| crystal | symmetry | method | shear modulus [GPa] | Young's modulus [GPa] |
|---|---|---|---|---|
| Sn4Na3S8 | C2/m, no. 12 | r2SCAN+rVV10 | 27 | 68 |